4H-silicon carbide, In(C) defect, 4H polytype, hexagonal (h) C site, charge +2, 3 unpaired electrons, no free-carrier scattering, 1e20 defects/cm³ by PBEsol (partly with r2SCAN force constants) + T-matrix and Boltzmann transport (remark: the same calculation in r2SCAN missed its lab check on dopants that give free carriers; leaves out scattering by the defect's spin or reorientation; from a small supercell, whose images affect the defect strongly) → mean phonon-defect scattering rate at 2 THz (mass perturbation only) 1.5 ns⁻¹, mean phonon-defect scattering rate at 3 THz (mass perturbation only) 12 ns⁻¹, mean phonon-defect scattering rate at 4 THz (mass perturbation only) 95 ns⁻¹, mean phonon-defect scattering rate at 6 THz (mass perturbation only) 230 ns⁻¹, mean phonon-defect scattering rate at 8 THz (mass perturbation only) 71 ns⁻¹, mean phonon-defect scattering rate at 12 THz (mass perturbation only) 82 ns⁻¹